Crystal; System; Theory; Intrinsic atomic orbital partial charge on platinum [e]; Mean intrinsic atomic orbital charge per acetate ligand [e]; Average H2O ligand charge (IAO) [e]; Most positive IAO partial charge among the hydrogen atoms [e]
aqueous [Pt(C2H3O2)2(H2O)2]; "square planar, singlet, ligand bound by 2 carboxyl O; ligand, in any protonation state: acetate"; ωB97M-V/SMD//B3LYP-D4 with no outer waters; 0.89; -0.55; 0.11; 0.437